Calculated properties

At the r2SCAN with HSE06 band edges level, an interstitial hydrogen atom (Hᵢ) in CuBS₂ in I4̄2d shows a transition level above valence band (+1/-1) of 1.15 eV and a transition level below conduction band (+1/-1) of 1.62 eV.

At the DFT (r2SCAN) level, a zirconium–zirconium defect pair (Zr(Al)–Zr(Al)) in α-aluminum(III) oxide shows a transition level above valence band (+2/+1) of 4.08 eV, a transition level above valence band (+1/0) of 4.79 eV, a transition level above valence band (0/-1) of 5.79 eV and a transition level above valence band (-1/-2) of 6.96 eV.

At the r2SCAN with HSE06 band edges level, a sulfur-for-fluorine substitution (S(F)) in Ba₂TiOF₆ in Cc (position 4a, x/a = 0.06, y/b = 0.41, z/c = 0.18) (remark: further charges may be stable) shows a transition level above valence band (+3/+2) of 2.02 eV, a transition level below conduction band (+3/+2) of 3.85 eV, a transition level above valence band (+2/+1) of 2.38 eV, a transition level below conduction band (+2/+1) of 3.48 eV, a transition level above valence band (+1/-1) of 3.56 eV and a transition level below conduction band (+1/-1) of 2.31 eV.

According to hybrid DFT (HSE06), a lithium-for-magnesium substitution (Li(Mg)) in ordered Mg₀.₇₅Zn₀.₂₅O in P4̄3m (remark: further charges may be stable) has a transition level above valence band (+1/0) of 0.71 eV, a transition level below conduction band (+1/0) of 3.74 eV, a transition level above valence band (0/-1) of 1.13 eV and a transition level below conduction band (0/-1) of 3.32 eV.

At the hybrid DFT (HSE06) level, a sulfur-for-fluorine substitution (S(F)) in BaZn(BO₃)F in P6̄ shows a transition level above valence band (+3/+1) of 0.97 eV, a transition level below conduction band (+3/+1) of 4.50 eV, a transition level above valence band (+1/-1) of 2.12 eV and a transition level below conduction band (+1/-1) of 3.36 eV.

At the hybrid DFT (HSE06) level, a missing fluorine atom (V(F)) in silver(I) hexafluoroantimonate in Ia3̄ shows a transition level above valence band (+1/0) of 1.76 eV, a transition level below conduction band (+1/0) of 1.97 eV, a transition level above valence band (0/-1) of 2.13 eV and a transition level below conduction band (0/-1) of 1.60 eV.

At the hybrid DFT (HSE06) level, a fluorine-for-oxygen substitution (F(O)) in Bi₂O₂(SeO₄) in Ccce (Wyckoff position 8h (0.25, 0, 0.01)) shows a transition level above valence band (+1/-1) of 2.48 eV and a transition level below conduction band (+1/-1) of 1.05 eV.

At the hybrid DFT (HSE06) level, a missing nitrogen atom (V(N)) in C₁₁H₁₃ClN₂O₂ in P2₁ shows a transition level above valence band (0/-1) of 3.12 eV and a transition level below conduction band (0/-1) of 1.05 eV.

At the r2SCAN+rVV10 with HSE06 band edges level, a copper-on-indium antisite defect (Cu(In)) in Cu₂InAlTe₄ in I4̄ shows a transition level above valence band (0/-1) of 0.15 eV, a transition level below conduction band (0/-1) of 1.40 eV, a transition level above valence band (-1/-2) of 0.50 eV and a transition level below conduction band (-1/-2) of 1.05 eV.

According to hybrid DFT (HSE06), a fluorine-for-oxygen substitution (F(O)) in AgMgAsO₄ in I4̄ has a transition level above valence band (+1/-1) of 2.28 eV and a transition level below conduction band (+1/-1) of 1.23 eV.

According to hybrid DFT (HSE06), a missing calcium atom (V(Ca)) in CaZr₂TeO₈ in Cmmm (remark: further charges may be stable) has a transition level above valence band (+2/0) of 0.74 eV, a transition level below conduction band (+2/0) of 3.19 eV, a transition level above valence band (0/-2) of 1.34 eV and a transition level below conduction band (0/-2) of 2.60 eV.

According to r2SCAN with HSE06 band edges, an oxygen self-interstitial (Oᵢ) in lanthanum metaborate in C2/c (remark: further charges may be stable) has a transition level above valence band (0/-1) of 2.05 eV, a transition level below conduction band (0/-1) of 5.35 eV, a transition level above valence band (-1/-2) of 2.29 eV and a transition level below conduction band (-1/-2) of 5.10 eV.

According to hybrid DFT (HSE06), a fluorine–strontium defect pair (Fᵢ–Sr(Hf)) in baddeleyite-type hafnium(IV) oxide (remark: Sr_Hf–F_i(0) can rearrange into a lower defect; the host may rearrange around Sr_Hf–F_i(0); Sr_Hf–F_i(-1) can rearrange into a lower defect; the host may rearrange around Sr_Hf–F_i(-1); Sr_Hf–F_i can rearrange into a lower defect) has a transition level above valence band (0/-1) of 0.66 eV and a transition level below conduction band (0/-1) of 5.03 eV.

At the r2SCAN with HSE06 band edges level, a missing vanadium atom (Va(V)) in gallium orthovanadate in Cmcm (remark: further charges may be stable) shows a transition level above valence band (-2/-3) of 4.33 eV and a transition level below conduction band (-2/-3) of 0.43 eV.

According to r2SCAN with HSE06 band edges, a magnesium self-interstitial (Mgᵢ) in anti-bixbyite trimagnesium dinitride (remark: further charges may be stable) has a transition level above valence band (+2/+1) of 2.62 eV, a transition level below conduction band (+2/+1) of 0.13 eV, a transition level above valence band (+1/0) of 2.72 eV and a transition level below conduction band (+1/0) of 0.03 eV.

According to r2SCAN with HSE06 band edges, a magnesium-for-dysprosium substitution (Mg(Dy)) in C-type dysprosium sesquioxide (position 8a, x/a = 0, y/b = 0, z/c = 0) (remark: further charges may be stable; 4f levels left out) has a transition level above valence band (0/-1) of 1.15 eV and a transition level below conduction band (0/-1) of 4.33 eV.

At the r2SCAN with HSE06 band edges level, a missing beryllium atom (V(Be)) in Zn₂BeO₃ in Imm2 (remark: further charges may be stable) shows a transition level above valence band (-1/-2) of 1.84 eV and a transition level below conduction band (-1/-2) of 1.73 eV.

At the r2SCAN with HSE06 band edges level, Li on Si's site in NaLi3SiO4 in I41/a shows a transition level above valence band (-2/-3) of 4.50 eV and a transition level below conduction band (-2/-3) of 1.97 eV.

According to hybrid DFT (HSE06), a magnesium-for-yttrium substitution (Mg(Y)) in YCuTeS in P2₁/c has a transition level above valence band (0/-1) of 0.01 eV and a transition level below conduction band (0/-1) of 1.12 eV.

At the DD-RSH-CAM level, a missing potassium atom (V(K)) in K₄B₁₀O₁₅(OH)₄ in C2/c (on the 8f position with (x, y, z) = (0.22, 0.39, 0.35)) (remark: further charges may be stable) shows a transition level above valence band (0/-1) of 3.68 eV and a transition level below conduction band (0/-1) of 6.34 eV.

According to DD-RSH-CAM, an interstitial hydrogen atom (Hᵢ) in BaSb₂Se₄ in P2₁/c has a transition level above valence band (+1/-1) of 1.12 eV and a transition level below conduction band (+1/-1) of 0.61 eV.

According to r2SCAN+rVV10 with HSE06 band edges, an antimony-for-selenium substitution (Sb(Se)) in GaSe₂ in P1 (position 1a, x/a = 0.4, y/b = 0.49, z/c = 0.43) has a transition level above valence band (+1/0) of 0.76 eV, a transition level below conduction band (+1/0) of 0.84 eV, a transition level above valence band (0/-1) of 1.00 eV and a transition level below conduction band (0/-1) of 0.60 eV.

According to hybrid DFT (HSE06), an interstitial hydrogen atom (Hᵢ) in zinc-blende cadmium(II) selenide has a transition level above valence band (+1/0) of 1.51 eV and a transition level below conduction band (+1/0) of 0.01 eV.

At the DD-RSH-CAM level, a tellurium-on-oxygen antisite defect (Te(O)) in LaAgOTe in P4/nmm (remark: further charges may be stable) shows a transition level above valence band (+1/0) of 0.35 eV, a transition level below conduction band (+1/0) of 2.35 eV, a transition level above valence band (0/-2) of 2.24 eV and a transition level below conduction band (0/-2) of 0.45 eV.